Compound, Space group, System, Method, Remark, Result
lanthanum lutetium aluminum oxide (LaLuAl2O6), I-42m, "+3% biaxial strain parallel to (001), zero out-of-plane strain", PBE, -, energy difference ΔE with respect to the unstrained lattice 21.98 meV/atom; average of the two in-plane principal stresses (tension taken as positive) 10.13 GPa
intermetallic MnFePt6, P4/mmm, -, PET-OMat-S (machine-learned potential), -, bulk modulus 194 GPa
hexagonal Ni2In, P63/mmc, -, r2SCAN, -, ΔEf -0.02 eV/atom
ordered ZnGe0.25Si0.75N2, P-4, "(110) biaxial strain, ε = +0.8%", LDA, doubtful, hole effective mass (harmonic mean over directions) 1.416 mₑ
barium calcium lead oxide (Ba2CaPb3O9), P-3m1, -, r2SCAN, -, mean density of states in a window of roughly ±0.4 eV centred on EF 0.259 states/eV per atom
cubic barium titanate, Pm-3m, +1% axial strain along [110] at fixed cross-section, PET-MAD-S 1.6 (machine-learned potential), -, lowest optical-branch frequency at the BZ center (negative for an imaginary mode) -237.6 cm⁻¹
lanthanum gallium selenide (LaGaSe3), R3c, -, PET-OMAD-S (machine-learned potential), doubtful: it relaxed to a cell whose proportions differ from the given one's by over 8%, V/N 28.0 Å3/atom
ordered In0.5Al0.5Sb, Pmn21, "(100) biaxial strain, ε = -0.75%", PBEsol, without LO-TO splitting, highest phonon wavenumber at q = 0 (without LO–TO splitting) 310 cm⁻¹
cadmium platinum hydride (CdPtH6), R-3, -, PBEsol, -, ΔEf 0.04 eV/atom
ordered Ge0.625Sn0.375, P3m1, -, PBE, -, V/N 28.4 Å3/atom
hafnium molybdenum nitride (Hf2Mo3N5), R-3m, -, PBEsol, -, crystal density 11.35 g/cm³; average nearest-neighbor distance ⟨dNN⟩ 2.179 Å; a 3.187 Å; cell parameter along the c axis 35.66 Å; mean bond length between the Mo site and its 6 nearest neighbours 2.163 Å
C5Si4Ti, I-4m2, -, PET-MAD-S 1.6 (machine-learned potential), -, lowest optical-branch frequency at the BZ center (negative for an imaginary mode) 170.0 cm⁻¹